First-principles data

With GGA-PBEsol, we obtain for the complex formed by a vacant Sc site and a B interstitial defect in cubic Al3Sc in Pm-3m, no. 221 (remark: not checked against measurements) a formation energy relative to that of B's most stable site (extreme Al-rich limit, where a native defect costs no energy) of 0.03 eV, a formation energy relative to that of B's most stable site (extreme Sc-rich limit, where a native defect costs no energy) of 2.56 eV and a formation energy relative to that of B's most stable site (chemical potentials midway between their two extremes) of 1.30 eV.